{"compound": "shorted metal/Al0.67Sc0.33N/metal structure ((0001)-oriented wurtzite film, Ru(0001) electrodes)", "system": "8 cation planes thick, ordered alloy with zigzag chains of the rarer cation, hcp Ru strained to fit the film, abrupt single-domain model, with 1/3 N removed for each outermost cation at its top interface, polarized toward the top interface", "method": "PBEsol on r2SCAN+rVV10 geometries", "remark": "not checked against measurements", "change in electron barrier height at the top interface relative to the stoichiometric interface [eV]": -0.85}
{"compound": "MFM capacitor at 0 V (ferroelectric: Pca21 Hf0.5Zr0.5O2 (001), both electrodes: Si-terminated CoSi2 (001))", "system": "8 cation planes thick, ordered alloy, fluorite-type CoSi2 strained to fit the film, abrupt single-domain model, polarization counted from cubic fluorite, with 1/2 O removed and 1/2 N added for each outermost cation at its top interface, polarized away from the top interface", "method": "TASK on r2SCAN+rVV10 geometries", "remark": "not checked against measurements; the electrode is strained by up to 5.1%", "change in electron barrier height at the top interface relative to the stoichiometric interface [eV]": 0.01}
{"compound": "a shorted capacitor of polar (Pca21) HfO2 (111) between Ru(0001) electrodes", "system": "6 cation planes thick, hcp Ru strained to fit the film, abrupt single-domain model, polarization counted from cubic fluorite, with 1/2 O removed and 1/2 F added for each outermost cation at its top interface, polarized away from the top interface", "method": "RPBE on r2SCAN+rVV10 geometries", "remark": "not checked against measurements", "change in electron barrier height at the top interface relative to the stoichiometric interface [eV]": -0.24}
{"compound": "short-circuited TiN(111)/Al0.67Sc0.33N(0001)/TiN(111) capacitor with a wurtzite film and Ti-terminated electrodes", "system": "8 cation planes thick, ordered alloy with zigzag chains of the rarer cation, rock-salt TiN strained to fit the film, abrupt single-domain model, with Al in place of all the outermost cations at its top interface, polarized toward the top interface", "method": "TASK on r2SCAN+rVV10 geometries", "remark": "not checked against measurements; the electrode is strained by up to 5.6%", "change in electron barrier height at the top interface relative to the stoichiometric interface [eV]": -0.04}
{"compound": "Ru/o-Hf0.5Zr0.5O2/Ru stack in short circuit ((111)-oriented Pca2_1 film, (0001)-oriented metal)", "system": "6 cation planes thick, ordered alloy, hcp Ru strained to fit the film, abrupt single-domain model, polarization counted from cubic fluorite, with Zr in place of all the outermost cations at its top interface, polarized away from the top interface", "method": "r2SCAN+rVV10", "remark": "not checked against measurements", "change in electron barrier height at the top interface relative to the stoichiometric interface [eV]": 0.01}
{"compound": "MFM capacitor at 0 V (ferroelectric: Pca21 Hf0.5Zr0.5O2 (111), both electrodes: Rh (111))", "system": "6 cation planes thick, ordered alloy, fcc Rh strained to fit the film, abrupt single-domain model, polarization counted from cubic fluorite, with 1/2 O added for each outermost cation at its top interface, polarized away from the top interface", "method": "LDA on r2SCAN+rVV10 geometries", "remark": "not checked against measurements", "change in electron barrier height at the top interface relative to the stoichiometric interface [eV]": 0.51}
{"compound": "MFM capacitor at 0 V (ferroelectric: Pca21 Hf0.5Zr0.5O2 (111), both electrodes: Pt (111))", "system": "6 cation planes thick, ordered alloy, fcc Pt strained to fit the film, abrupt single-domain model, polarization counted from cubic fluorite, with Ta in place of all the outermost cations and 1/2 O added for each outermost cation at its top interface, polarized toward the top interface", "method": "RPBE on r2SCAN+rVV10 geometries", "remark": "not checked against measurements; an electrode reconstructed; an electrode reconstructed in the reference capacitor", "change in electron barrier height at the top interface relative to the stoichiometric interface [eV]": -0.34}